Computed values

PBE0-D3(BJ) on r2SCAN+rVV10 geometries predicts that the reaction Si-O + H2 → Si-H + H-O of one molecule with one Si-O bond in amorphous phase of SiO₂ (one bond selected for low E_product, r = 1.64 Å, θ(Si–O–Si) = 157°, nearest neighbors of attacked Si: 4 O, of leaving O: 2 Si) (remark: barely checked against measurements; a learned potential made the glass; probably about 0.2 eV too low, to judge by coupled cluster on molecules) has a transition-state energy (relative to the free gas and the empty glass) of 2.25 eV and an activation barrier (from the molecule's lowest state beside the bond) of 2.17 eV.